Computed values

| formula | case | functional | remark | result |
|---|---|---|---|---|
| α-cristobalite SiO2(101) with 4.9 single silanols per nm² | reaction O-MoCl4* + iPrOH → O-MoCl3(OiPr)* + HCl (co-reactant's ligand exchange; following O-H* + MoCl5 → O-MoCl4* + HCl; the grafted Mo is bonded to one O of the surface), 1.63 nm² cell | HSE06-D3(BJ)//r2SCAN+rVV10 | r2SCAN+rVV10 missed its lab check on barriers | E_a from the adsorbed state 0.89 eV; transition-state energy relative to the separated reactants -0.21 eV; E_b,rev referenced to the adsorbed products 0.02 eV; overall barrier height, largest energy difference between any state and a later, higher one, counting desorption 1.21 eV |
| Si(001)-(2×1):H surface with SB steps of the rebonded type, bare only at the reaction site | reaction GeCl2(g) → GeCl2* (addition to dangling bonds; the Ge atom bridges the two sites) at the two atoms of the upper terrace's last dimer (bare Si and bare Si), 4.73 nm² cell | RPBE//r2SCAN+rVV10 | r2SCAN+rVV10 missed its lab check on barriers; a lower path may exist | E_a from the adsorbed state 0.12 eV; transition-state energy relative to the separated reactants -0.45 eV; barrier for the reverse reaction 0.69 eV |
| amorphous Si3N4 film surface with NH2 and NH site densities of 4.3 and 4.3 nm⁻², respectively | reaction N-H* + Hf(MeCp)2Me2 → N-Hf(MeCp)2Me* + CH4 (Hf(MeCp)2Me2 = dimethylbis(methylcyclopentadienyl)hafnium), 2.33 nm² cell | rev-vdW-DF2//r2SCAN+rVV10 | r2SCAN+rVV10 missed its lab check on barriers; its edge-sharing tetrahedra may be unusually reactive; one patch of a glass that a learned potential made; the slab has a lower form | activation barrier relative to the adsorbed state 0.98 eV; transition-state energy relative to the separated reactants 0.23 eV |
| clean Ga-adatom GaN(000-1)-(2×2) surface | reaction GaCl3(g) → GaCl2* + Cl* (dissociative adsorption; GaCl2 goes to the N rest atom and Cl to the Ga adatom) at an adatom and the nearest rest atom (bare Ga and bare N), 1.05 nm² cell | rev-vdW-DF2//r2SCAN+rVV10 | r2SCAN+rVV10 missed its lab check on barriers | E_a from the adsorbed state 0.42 eV; transition-state energy relative to the separated reactants -3.49 eV; barrier for the reverse reaction 0.46 eV |
| Si(001) 2×1 surface without co-adsorbates | reaction CH3* + H* → CH4(g) (recombinative desorption) at neighbouring atoms of two dimers in one row (Ge-CH3 and Ge-H), 2.36 nm² cell | HSE06-D3(BJ)//r2SCAN+rVV10 | r2SCAN+rVV10 missed its lab check on barriers; the reference surface relaxed to a lower form | barrier height 2.39 eV; E_b,rev referenced to the adsorbed products 1.81 eV |
| amorphous Al2O3 with 7.2 F per nm² | ligand transfer F* + SiCl2(CH3)2 → Cl* + SiFCl(CH3)2, which hands Cl to a top Al atom (originally bonded to 2 O and 2 F), 1.11 nm² cell | r2SCAN+rVV10 | this method missed its lab check on barriers; one patch of a glass that a learned potential made; the barrier may be largely the molecule's release from another site; the surface is metastable, as it has a lower form | E_a from the adsorbed state 0.77 eV; transition-state energy relative to the separated reactants 0.01 eV; reverse barrier height referenced to the adsorbed products 0.92 eV |
| aminated monoclinic HfO2(001), with 3.8 bridging NH2 and 3.8 bridging OH per nm² | reaction N-H* + Hf(NMe2)4 → N-Hf(NMe2)3* + HNMe2 (first ligand exchange), 1.06 nm² cell | ωB97M-V//r2SCAN+rVV10 | r2SCAN+rVV10 missed its lab check on barriers | E_a from the adsorbed state 0.80 eV; transition-state energy relative to the separated reactants -1.06 eV; E_b,rev referenced to the adsorbed products 0.84 eV; overall barrier height, largest energy difference between any state and a later, higher one, counting desorption 0.80 eV |